## a free-standing (001) film of 6 cation layers cut from polar orthorhombic (Pca21) HfO2, polar axis c, 1×2 cell, with 2 × (OH⁻ added on the positive face and H⁺ added on the negative face), doped with 1 Mg for Hf and 1 O vacancy per 52 Å² cell, dopants in the outermost cation layer at the polarization's negative face
r2SCAN+rVV10 results
remark: this method missed its lab check; the doped film is only metastable with the dopants in the middle
segregation energy from the film's middle (negative if favorable): -1.120 eV per Mg